Simulation summary

According to optB88-vdW//rev-vdW-DF2, CH3OH(ads) → CH3O(ads) + H(ads) on chd-precovered (1.9 nm⁻²) Ru(0001) (1.59 nm² cell, chd: 1,3-cyclohexadiene) (remark: the same calculation in rev-vdW-DF2 missed its lab check on clean surfaces' barriers; the clean surface's cell may differ in width) has an energy of the transition state less that on the clean surface, both relative to the gas of -0.07 eV.

At the HSE06-D3(BJ)//r2SCAN+rVV10 level, the etch step (*Ge)3GeH + I(g) → (*Ge)3Ge• + HI(g) (I• taking H) on Ge(111) with a single hydrogen atom chemisorbed on each first-layer germanium atom (1.25 nm² cell) (remark: not checked against measurements; without the halogen atom's spin-orbit coupling) shows a reaction energy (from the separated reactants to the separated products) of -0.25 eV.

At the r²SCAN level, P on Ge's site next to a vacancy of O in α-quartz GeO2 (P3121) (charge -1, C1 symmetry, local vibrational mode: the 6th highest of 7, mostly of atoms other than the defect's P, in a phonon gap) shows a share of the mode's kinetic energy (on an O 1.55 Å from the defect's P) of 0.36, a share of the mode's kinetic energy (on an O 1.58 Å from the defect's P) of 0.20, a share of the mode's kinetic energy (on an O 1.59 Å from the defect's P) of 0.18, a share of the mode's kinetic energy (on the defect's P) of 0.05, a share of the mode's kinetic energy (on an O 1.48 Å from the defect's P) of 0.03 and a share of the mode's kinetic energy (on a nearby Ge) of 0.03.

According to DD-RSH-CAM, Gd_Zn in MgZnSe2 (P-4m2, No. 115) (an ordered alloy) (remark: a further charge may be stable; this method missed its lab check) has a lowest stable charge of -1 e.

According to RPBE, a single O adatom on Cu(110) (remark: the same calculation in r2SCAN+rVV10 missed its lab check on barriers) has a hopping diffusion barrier in the easiest direction of 0.205 eV and a hopping diffusion barrier in the second easiest direction of 0.275 eV.

According to HSE06 on r2SCAN geometries, a Ga atom (bonded to 4 O; 3.35 Å from the defect) at interstitial H (charge -1; as H on metal; nearest metals Ga at 1.6 Å, In at 1.9 Å, Ga at 2.9 Å, In at 3.3 Å and Ga at 3.4 Å) in a-InGaZnO (In:Ga:Zn = 2:3:1) (remark: such values missed their lab check; a learned potential made the glass; usually not the lowest form at this charge; includes a lasting rearrangement of the glass) has a quadrupole coupling C_Q of ⁷¹Ga of 31.4 MHz.

At the HSE06 ΔSCF on r2SCAN+rVV10 geometries level, a surface Hf atom (bonded to 3 O and 3 F, and to Cl of the adsorbate; 2.7 Å below the adsorbate-free surface's top heavy atom) beside reacted Si2Cl6 (split into Cl5FSi2 (with F from the slab, on Hf) and Cl (on Hf)) on am-HfO2 with a surface F concentration of 6.7 at./nm² (coverage 0.84 per nm²) (remark: its lab check passed, but had no case like this; one small patch, and a learned potential made the glass; the surface is metastable, as it has a lower form; other products may be lower; less sure for a transition metal in a compound) shows a core-level Hf 4f7/2 binding-energy shift (relative to the substrate's own line) of 0.91 eV.

According to r²SCAN, an O atom (bonded to 4 In; 2.98 Å from the defect) at an O vacancy (charge 0; the missing O was bonded to 3 In; nearest metals In at 1.8 Å, In at 1.9 Å, In at 2.4 Å, Zn at 3.0 Å and In at 3.8 Å) in a-InZnO (In:Zn = 5:1) (remark: not checked against measurements; a learned potential made the glass; with the core hole its sign may differ) has an initial-state O 1s binding-energy shift (relative to its element's mean in the defect-free film) of 0.02 eV and an initial-state O 1s binding-energy shift (relative to the same atom without the defect) of 0.00 eV.

According to LAK on r2SCAN geometries, an O atom (neighbours Ga at 1.90 Å (which has 5 O), In at 2.12 Å (5 O), In at 2.14 Å (5 O); 2.47 Å from the defect) at interstitial H (charge -1; as H on metal; nearest metals Ga at 1.6 Å, In at 2.1 Å, Ga at 2.8 Å, Ga at 2.8 Å and Ga at 2.8 Å) in a-InGaO (In:Ga = 1:2) (remark: such values missed their lab check; a learned potential made the glass; usually not the lowest form at this charge) has a quadrupole coupling C_Q of ¹⁷O of 2.92 MHz and a field-gradient asymmetry η of 0.26.

According to r2SCAN molecular dynamics, one impact of a neutral 25 eV Ar atom on silicon (100) (clean p(2×2) buckled-dimer starting surface, added chlorine coverage 13.5 nm⁻²) (incident along the normal, on a line that passes 1.76 Å from Cl 2.7 Å below the top and 1.50 Å from Si 7.7 Å below the top, slab at 0 K, depths below the host's highest atom, negative above it) (remark: one trajectory, not a mean) has a kinetic energy of the projectile (at 38.3 fs) of 20.29 eV, a kinetic energy of the projectile (at 44.9 fs) of 18.22 eV, a kinetic energy of the projectile (at 108.5 fs) of 4.85 eV, a kinetic energy of the projectile (at 257.7 fs) of 2.60 eV, a kinetic energy of the projectile (at 452.7 fs) of 0.39 eV and a kinetic energy of the projectile (at 725.7 fs) of 0.95 eV.

According to ωB97M-V/C-PCM//B3LYP-D4, the aqueous cleavage of the Si-Ge bond of Si(OH)2F-GeH3 (a cluster model of SiGe) by HF2⁻ (3 further explicit waters, etchant at 1 mol/L, associative path) (remark: this method missed its lab check) has a Gibbs energy of the reactant complex relative to the separated reactants (25 °C) of 10.8 kJ/mol, a Gibbs energy of the first transition state relative to the separated reactants (Si-F forms, 25 °C) of 30.4 kJ/mol, a Gibbs energy of the first intermediate relative to the separated reactants (adduct, 25 °C) of 6.6 kJ/mol, a Gibbs energy of the second transition state relative to the separated reactants (Si-Ge breaks, 25 °C) of 36.5 kJ/mol, a Gibbs energy of the second intermediate relative to the separated reactants (with the bond broken and a new group on the center, 25 °C) of 9.0 kJ/mol and a Gibbs energy of the third transition state relative to the separated reactants (3 H transfers, 25 °C) of 17.0 kJ/mol.

At the transition-state theory on PBEsol with r2SCAN+rVV10's prefactor level, an isolated Co atom adsorbed at the B-type ledge of Mg(0001) (triangular microfacet geometry) (remark: the same calculation in r2SCAN+rVV10 missed its lab check on barriers; the adatom is metastable, as it's lower once it enters or rearranges the surface; only a scale, as the barrier is under 3 kT) shows a rate per path of hopping on the terrace (25 °C) of 1.2e+11 s⁻¹, a rate per path of hopping on the terrace (100 °C) of 2.1e+11 s⁻¹, a rate per path of hopping on the terrace (250 °C) of 4.2e+11 s⁻¹ and a rate per path of hopping on the terrace (400 °C) of 6.1e+11 s⁻¹.